Simulation summary

Formula; System; Method; Remark; Result
α-cristobalite SiO2(101) with 4.9 F atoms per nm²; ligand transfer F* + Hacac → acac* + HF, which hands acac to a top Si atom (originally bonded to 3 O and 1 F), surface unit cell of 1.63 nm²; ωB97M-V//r²SCAN+rVV10 with a CCSD(T) cluster correction; not checked against measurements; "adsorption energy E_ads prior to reaction, with negative values for exothermic adsorption -0.56 eV; E(adsorbed products) − E(separated reactants) 0.26 eV"
monoclinic HfO2(-111) ALD starting surface with 2.3 terminal hydroxyls and 2.3 bridging hydroxyls (OH) per nm²; "reaction Ru(chd)(CO)3 → Ru(chd)(CO)2* + CO (neutral ligand's displacement; chd = 1,3-cyclohexadiene), surface cell area 1.31 nm²"; rev-vdW-DF2//r²SCAN+rVV10; not checked against measurements; "E_ads of the unreacted molecule (negative = bound) -0.74 eV; reaction energy from separated reactants to separated products 0.52 eV; reaction energy at the most stable site found, from separated reactants to separated products 0.45 eV; reaction energy excluding product desorption (separated reactants to adsorbed products) 0.30 eV; desorption energy E_des (gaseous product) 0.22 eV"